Calculated properties

At the harmonic transition-state theory on RPBE//rev-vdW-DF2 level, the reaction AlF2I* → AlF2* + I* on Al-terminated Al3Ti(110) shows a base-10 logarithm of the forward reaction rate constant in s⁻¹ at 200 °C of 10.5, a base-10 logarithm of the forward reaction rate constant in s⁻¹ at 300 °C of 11.0, a base-10 logarithm of the forward reaction rate constant in s⁻¹ at 400 °C of 11.2, a log10 of the reverse rate constant in s⁻¹ at 300 °C, per site at unit coverages of 11.4 and a log10 of the reaction probability per incident gas molecule at 300 °C of 0.0.